| Compound | Symmetry | Case | Theory | Remark | Result |
|---|---|---|---|---|---|
| Ca₃Zn₃Te₂O₁₂ | Ia3̄d | antisite Te on the Zn sublattice (Te_Zn) | r²SCAN with HSE06 band edges | further charges may be stable | emission linewidth at 300 K for hole capture by the +1 charge state 0.70 eV |
| C10H12La2O16 | P21/c | N on O's site, site 4e at 0.03 0.7 0.1 | r²SCAN+rVV10 with HSE06 band edges | - | emission linewidth at 300 K for hole capture by the -1 charge state 0.71 eV |
| AcBi₃S₆ | P2₁/m | Mn substituting for Bi (Mn_Bi), atomic position 2e: 0.34, 0.25, 0.9 | r²SCAN+rVV10 with HSE06 band edges | - | 300 K emission peak width (FWHM) for capture of a CBM electron by the 0 charge state 0.39 eV |
| ZnInAlO₄ | Cmcm | N substituting for O (N_O), Wyckoff position 8g (0.24, 0.51, 0.25) | r²SCAN with HSE06 band edges | - | 300 K emission peak width (FWHM) for capture of a CBM electron by the 0 charge state 0.62 eV |